{"compound": "AsNb₄P₃", "space_group": "C2", "method": "HSE12s", "calculated band gap [eV]": 0.00}
{"compound": "Cu₃Mo", "space_group": "Pm3̄m", "system": "on the lattice of MoZn3", "method": "DFT-r2SCAN", "calculated band gap [eV]": 0.00}
{"compound": "Hf2Zr2N3", "space_group": "I4/mmm", "method": "DFT-HSE06", "calculated band gap [eV]": 0.00}
{"compound": "As₃Ga₇N₂P₂", "space_group": "R3m", "system": "-0.75% biaxial strain in the (0001) plane", "method": "DFT-PBEsol", "calculated band gap [eV]": 0.00}